Calculated properties

Formula  Symmetry  Functional  Electronic heat capacity coefficient calculated with r2SCAN, after any correction for spin-orbit interaction [mJ/(mol K²)]
CaIn7  Fm-3m  r²SCAN with the coupling to phonons  20.43